Computed values

C7H4CuN4O3 [P-1, No. 2] by r2SCAN+rVV10 => electron m* at 5° relative to the a axis 42 m_e
Ba2SrIn3 [Cmmm] by DFT (r2SCAN) => incompressibility 27 GPa
Na2ZnSi3O8 [P21, No. 4] by DFT (r2SCAN) => Si–O nearest-neighbor distance 1.58 angstrom, Zn–O nearest-neighbor distance 1.93 angstrom, Na–O nearest-neighbor distance 2.34 angstrom
YScNi2 [Fm-3m] by DFT (r2SCAN) => average partial charge on yttrium by Bader partitioning 1.50 e, average partial charge on scandium by Bader partitioning 1.47 e, average partial charge on nickel by Bader partitioning -1.48 e
Sc2ZrCu3 [Cmmm] by DFT (r2SCAN) => average partial charge on scandium by Bader partitioning 1.49 e, average partial charge on zirconium by Bader partitioning 1.28 e, average partial charge on copper by Bader partitioning -1.42 e
Fr2VBr6 [I4/mmm, No. 139] by r2SCAN+U+rVV10 => energy above the hull (EAH) 5 meV per atom, volumetric mass density 5.28 g/cm³, E_form (SOC) -1.420 eV/atom
Sc5Sb2P [Pnma] by DFT (r2SCAN) => zz component of the Sb electric-field-gradient tensor in its principal axis system -5.83 ×10²¹ V/m², EFG asymmetry parameter η at the Sb site 0.59, size of the Sb NMR quadrupolar coupling CQ 76.6 MHz, frequency of the uppermost Sb NQR line 21.7 MHz, zz component of the P electric-field-gradient tensor in its principal axis system 1.97 ×10²¹ V/m², EFG asymmetry parameter η at the P site 0.60
Ag4Sb3S8 [R-3m, No. 166] by DFT (r2SCAN) => volume-normalised absorption cross-section of a small spherical particle in water over 400–700 nm 7.1 μm²/μm³, volume-normalised absorption cross-section of a small spherical particle in water over 700–1350 nm 6.8 μm²/μm³
Ca4O(PO4)2 [P21, No. 4] by DFT (r2SCAN) => incompressibility 85 GPa
RhPdCuSn [F-43m, No. 216] by DFT (r2SCAN) => bare plasma frequency ωpl 5.92 eV, root-mean-square Fermi velocity 5.79 ×10⁵ m/s, ρ0λ product 9.60 ×10⁻¹⁶ Ω m²
Ca5Ga2Si [I4/mcm, No. 140] by DFT (r2SCAN) => net spin moment 0.10 μ_B/atom
La3Pd4Zn2 [C2/m, No. 12] by DFT (r2SCAN) => interband ε2 at 0.5 eV 89, interband ε2 at 0.75 eV 54, interband ε2 at 1 eV 42, interband ε2 at 1.25 eV 29, interband ε2 at 1.5 eV 19, interband ε2 at 2 eV 12